DFT results

compound  system  method  remark  net spin magnetic moment in charge state +1 [Bohr magnetons]  peak single-atom spin from Hirshfeld population analysis, on B, in the +1 charge state [Bohr magnetons]
B_C–H complex near the interface between SiO2 and the polar faces of 4H-SiC  1.3 Å inside 4H-SiC from interface 1, SiO2/4H-SiC on the (0001) Si face  hybrid DFT (HSE06)  one site in one model; its depth differs with its charge  1  0.29